| crystal | symmetry | method | result |
|---|---|---|---|
| NaIn(PO4)F | C2/c | r²SCAN shifted to the HSE06 gap | zero-frequency electronic refractive index 1.60; high-frequency dielectric constant 2.55; refractive index at a wavelength of 589 nm 1.61; long-wavelength refractive-index anisotropy 0.023; refractive-index anisotropy at 589 nm 0.025; Abbe number 67 |
| Li3Tm3ZrSe8 | R-3m | r²SCAN shifted to the HSE06 gap | zero-frequency electronic refractive index 2.57; high-frequency dielectric constant 6.60; refractive index at a wavelength of 589 nm 2.90; long-wavelength refractive-index anisotropy 0.185; refractive-index anisotropy at 589 nm 0.344; E_onset (direct absorption, α = 1/μm) 2.13 eV |